DFT results

We ran PBEsol on InAuLi2 [F-43m] and found that its calculated bandgap energy is 0.00 eV.

When fcc lanthanum [Fm-3m] is calculated with r2SCAN, the density of states within about 0.2 eV of the Fermi energy is 1.819 states/eV per atom, the mean Fermi speed is 4.340 10⁵ m/s, the direction-averaged ωp is 5.501 eV and the mean ρ0 × λ over crystal directions is 7.870 10⁻¹⁶ Ω m².